DFT results

W3Si4 (I4/mmm); PET-OMat-S (machine-learned potential); single-crystal elastic constant C44: 191.1 GPa; ν$_H$: 0.217; longitudinal acoustic velocity (polycrystalline average): 6.170 km/s; speed of sound (shear waves, polycrystal): 3.709 km/s; Debye temperature Θ$_D$ from the average sound velocity: 506.6 K
Cs$_3$LuBrCl$_5$ (P1); DFT (r2SCAN); E$_f$: -2.42 eV atom⁻¹
LaScSe$_2$ (R3m); HISS; theoretical energy band gap: 0.00 eV
In$_4$Al$_2$PAs$_5$ (P3m1); r2SCAN+rVV10; E$_f$: -0.42 eV atom⁻¹
NS$_2$O (P$\bar{1}$); rVV10; theoretical lowest direct band-gap energy E$_{dir}$: 2.178 eV
MgTl$_2$SiS$_4$ (I$\bar{4}$2m); DFT-PBEsol; V/N: 23.1 Å³ per atom
LaCuAl$_2$Ga (I4mm), +3% biaxial strain in the (001) plane; DFT (r2SCAN); out-of-plane strain normal to (001): -2.696 %
LaCu2AsP (I4mm); DFT-PBEsol; E$_f$: -0.75 eV atom⁻¹